Simulation summary

## Hf$_{4}$AlSe$_{8}$ in F$\bar{4}$3m
r2SCAN+rVV10 results
D$_{calc}$: 7.47 g/cm³
energy above the lowest-energy combination of other phases: 54 meV/atom
atomisation energy per atom: 5.40 eV atom⁻¹
D(E$_{F}$): 0.34 per eV per atom